crystal; space group; case; method; remark; result
BaIrP; P213; neutral Ir vacancy, 48-atom cell; hybrid DFT (HSE06); -; DOS near EF (about ±0.4 eV) 0.252 states/eV per atom
Sr2MgCu3As4; P-4m2; P substituting for As (site 2 of 3), 1 in 16; DFT-PBEsol; -; DOS near EF (about ±0.4 eV) 0.169 states/eV per atom
Au; Im-3m; -; WC; -; DOS near EF (about ±0.4 eV) 0.287 states/eV per atom
Ti2Pd2Ni2InAl; P-4m2; neutral nickel antisite on the indium site (NiIn), supercell of 32 atoms; DFT (r2SCAN); doubtful: the average over energy may be far from the value at the Fermi level itself, and can even change the other way; DOS near EF (about ±0.4 eV) 0.743 states/eV per atom
TiPt8; I4/mmm; lithium substituting for platinum (LiPt) (next to 11 Pt and 1 Ti), doped with 12.5% lithium; HSE12s; -; DOS near EF (about ±0.4 eV) 0.401 states/eV per atom
Ti2NbAl5; I4/mmm; -; hybrid DFT (HSE06); -; DOS near EF (about ±0.4 eV) 0.417 states/eV per atom
BaCaLa; P4/nmm; -; DFT-PBEsol; -; DOS near EF (about ±0.4 eV) 1.522 states/eV per atom
Pd2ZrSi2; I4/mmm; -; DFT-PBEsol; -; "DOS near EF (about ±0.4 eV) 0.510 states/eV per atom; GH 59.77 GPa; Young's modulus E in the Hill approximation 161.1 GPa; elastic constant C11 220.9 GPa; elastic constant C12 133.9 GPa; elastic constant C13 153.7 GPa"